{"compound": "RbSb(BO3)2", "space_group": "R-3m", "method": "r2SCAN", "shear modulus G [GPa]": 38, "E-modulus [GPa]": 96}
{"compound": "LaPtAu", "space_group": "No. 51", "method": "r2SCAN+rVV10", "shear modulus G [GPa]": 19, "E-modulus [GPa]": 54}
{"compound": "TiV3Al2C2", "space_group": "No. 156", "method": "r2SCAN", "shear modulus G [GPa]": 136, "E-modulus [GPa]": 324}
{"compound": "CaZnSi2O6 clinopyroxene", "method": "r2SCAN", "shear modulus G [GPa]": 62, "E-modulus [GPa]": 158}
{"compound": "RbIn3Te4", "space_group": "No. 124", "method": "r2SCAN+rVV10", "shear modulus G [GPa]": 14.8, "E-modulus [GPa]": 36.7}
{"compound": "LaCoC2", "space_group": "No. 38", "method": "r2SCAN", "shear modulus G [GPa]": 80, "E-modulus [GPa]": 204}
{"compound": "Rb3Pt4Tl2In", "space_group": "Cmmm", "method": "r2SCAN", "shear modulus G [GPa]": 11, "E-modulus [GPa]": 30}
{"compound": "Ba2HgAs2", "space_group": "No. 72", "method": "r2SCAN+rVV10", "shear modulus G [GPa]": 17, "E-modulus [GPa]": 45}
{"compound": "ScHfIr6B2", "space_group": "No. 123", "method": "r2SCAN", "shear modulus G [GPa]": 108, "E-modulus [GPa]": 285}
{"compound": "Ni5Al3", "space_group": "No. 65", "method": "r2SCAN", "shear modulus G [GPa]": 85.8, "E-modulus [GPa]": 223, "expt.": "Young's modulus = 196 GPa"}
{"compound": "PbB2O3F2", "space_group": "No. 4", "method": "r2SCAN+rVV10", "shear modulus G [GPa]": 65, "E-modulus [GPa]": 160}
{"compound": "ScIr2B2", "space_group": "No. 70", "method": "r2SCAN", "shear modulus G [GPa]": 57, "E-modulus [GPa]": 157}